* Ca2PdCu4As3 (P-4m2): DFT (r2SCAN) volume 17.2 Å³/atom
* BaMn2O4 (P21/m, monoclinic): r2SCAN+U elastic constant (C46) -0.1 GPa
* PdAu8In2 (C2/m, monoclinic): hybrid DFT (HSE06) calculated band gap 0.00 eV
* SrSnF4 (P4/nmm): GW (G₀W₀@r2SCAN) calculated least direct gap 5.97 eV, quasiparticle weight at valence top 0.81, quasiparticle weight at conduction bottom 0.83, calculated band gap with spin-orbit coupling 5.71 eV, calculated least direct gap with spin-orbit coupling 5.96 eV